| compound | symmetry | case | functional | result |
|---|---|---|---|---|
| Sc3HfAl8 | Cm | neutral Sc vacancy (next to 12 Al, 1 Hf and 3 Sc), 36-atom cell, from the pure elements | PBEsol | formation energy E_f 2.90 eV |
| CuAlI4 | I-4 | In substituting for Al, 1 in 5 | HSE06 | c 11.43 angstrom; mean dopant–neighbour distance over the 4 closest atoms 2.743 angstrom |